DFT results

HISS+SOC predicts that PbSn in R-3m has a calculated energy gap of 0.0 eV.